First-principles data

Ru(CO)3 adsorbed on Ru(0001) precovered with 7.9 O per nm², 1.02 nm² cell by rev-vdW-DF2 => minimum Ru-Ru bond length between adsorbate and surface 2.73 Å, longest Ru-C bond length in the adsorbate 1.92 Å, d(C–O) in the adsorbate 1.15 Å